Calculated properties

rhombohedral AlB3N3As in R3m
functional: LAK
remark: doubtful: it includes the strain energy of another functional's geometry
ΔE_f: -0.45 eV per atom

orthorhombic Ca3GeO in Imma
functional: rev-vdW-DF2
remark: doubtful: it includes the strain energy of another functional's geometry
ΔE_f: -1.72 eV per atom

monoclinic Pt2ZrS3Se3 in Cm
functional: r2SCAN+D3(BJ)
ΔE_f: -0.83 eV per atom

MgSc2HfO6 in R3
functional: r2SCAN meta-GGA
ΔE_f: -3.62 eV per atom